DFT results

r²SCAN+D3(BJ) run on CaAl2Se4 (I-4) finished: orientationally averaged effective hole mass (harmonic average) = 1.230 m_e
SOGGA run on HfTiNb8 (Cmmm) finished: DOS near E_F (about ±0.4 eV) = 1.434 states/eV per atom, enthalpy of mixing ΔH_mix from the Fmmm end members TiNb₄ and HfNb₄ = -1.644 meV atom⁻¹